Calculated properties

When monoclinic InGa2AlP3As in Cm is calculated with PBE, the crystallographic density Dx is 4.082 g/cc, the average distance from each atom to its closest neighbor is 2.424 Å, the cell length a is 26.34 Å, the lattice parameter b is 4.006 Å, the c is 6.954 Å and the angle between the a and c axes of the conventional cell is 95.14 deg. We ran rev-vdW-DF2 on monoclinic FeOCl in P2/c and found that its highest spin moment of any atom is 3.552 Bohr magnetons. We ran PET-OMat-S (machine-learned potential) on a neutral Al-on-Ga antisite (site 2 of 6) in Ga3AlSb4 in Pm (32-atom cell, from the pure elements) and found that its formation energy is 0.0 eV. When the (110) surface of AgPb in Pm-3m (7.8 Å film) is calculated with r²SCAN (remark: doubtful: it includes the strain energy of another functional's geometry), the surface formation energy is 0.5 J m-2. When a sheet of As4S3Se3 in Cm (1 layer) is calculated with LDA, the valence band maximum below the vacuum level is 5.5 eV. When NaH6TeO6F in R3 is calculated with PBE, the cell length a is 6.116 Å and the c is 13.50 Å. When a Si_i (q = 0) center in R8 Si (32-atom supercell, elemental reference states) is calculated with PBE, the formation energy is 2.6 eV. We ran PBE on a Va_Si (q = 0) center (site 2 of 5) in rhombohedral Sn3Si5 in R3m (32-atom simulation cell) and found that its density of states N(E) averaged over approximately EF ± 0.4 eV is 0.149 states/eV per atom. We ran PBEsol on monoclinic Sc3Al2InN6 in Cm (remark: doubtful) and found that its directionally averaged hole effective mass (harmonic mean) is 0.592 m0. When the orthorhombic Ga3NAs2 (100) surface in Imm2 (film 7.6 angstroms in thickness) is calculated with LDA, the EA is 4.2 eV. When the trigonal WMoN2 (10-10) surface in P-3m1 (film 7.3 angstroms in thickness) is calculated with PBEsol, the E_vac − EF is 4.6 eV. We ran PBE on the monoclinic InGaAl2S6 (010) surface in Cm (film 7.4 angstroms in thickness) and found that its EA is 4.5 eV. We ran r2SCAN+D3(BJ) on a Va_Ti (q = 0) center in orthorhombic ZrTiH2 in Pmmm (32-atom supercell, elemental reference states) and found that its formation energy is 3.0 eV. We ran PBEsol on Zr substituting for Hf in HfTiGe2 in Amm2 (12.5% Zr) and found that its density of states N(E) averaged over approximately EF ± 0.4 eV is 0.514 states/eV per atom. We ran SevenNet-l3i5 (machine-learned potential) on a C_N center (site 1 of 2) in beta-Si3N4 (sublattice concentration 1/24) and found that its substitutional energy is 3.7 eV. When a neutral Ga vacancy in GaAlP2 in P3m1 (36-atom cell) is calculated with PBE+D3 (remark: doubtful: the moment doesn't fit the electron count, so bands are partly filled on this k-mesh), the net spin magnetic moment per cell is 1.5 Bohr magnetons and the highest spin moment of any atom is 0.575 Bohr magnetons. We ran mBJ on Al8P3As2Sb3 in Pm and found that its calculated energy band gap is 1.3 eV. We ran PBEsol on the hexagonal SrCaO2 (11-20) surface in P-6m2 (film 5.1 angstroms in thickness) and found that its average distance from each atom to its closest neighbor is 2.238 Å, its extent of the slab's atomic coordinates along the surface normal is 3.521 Å and its shortest interatomic distance d_min is 2.151 Å. We ran PBEsol on the monoclinic CrAlB3 (010) surface in Cm (film 8.8 angstroms in thickness) (remark: doubtful) and found that its average distance from each atom to its closest neighbor is 1.899 Å, its extent of the slab's atomic coordinates along the surface normal is 7.751 Å and its shortest interatomic distance d_min is 1.657 Å. When the (001) surface of rock-salt YBi in Fm-3m (9.4 Å film) is calculated with PBEsol, the surface formation energy is 0.6 J m-2. We ran PBEsol on a sheet of HfPtSSe3 in Cm (2 layers) and found that its directionally averaged hole effective mass (harmonic mean) is 0.393 m0. We ran PET-MAD-S 1.6 (machine-learned potential) on the tetragonal Ca4P2O (100) surface in I4/mmm (film 11.3 angstroms in thickness) and found that its surface formation energy is 1.1 J m-2. When orthorhombic ZrSnS4 in Imma is calculated with PW91 (remark: doubtful: the gap is so narrow that the bands may be inverted), the directionally averaged hole effective mass (harmonic mean) is 0.681 m0. When a sheet of SiC in P-6m2 (1 layer) is calculated with LAK, the valence band maximum below the vacuum level is 5.1 eV. Measurements on SiC (phase not stated) find an ionisation energy of 6.5 eV (approximate value).